formula  case  functional  C–F distance in the transition state, breaking bond [Å]  magnitude of the imaginary vibrational wavenumber at the saddle point, slab kept rigid [cm⁻¹]  net adsorbate charge at the transition state from Bader analysis [e]  E_ZPE(TS) − E_ZPE(IS) [eV]
dissociation of adsorbed CF into C and F adatoms on Ru(0001) with 3.9 preadsorbed O atoms per nm²  1.02 nm² cell  rev-vdW-DF2  1.84  247  -0.90  -0.05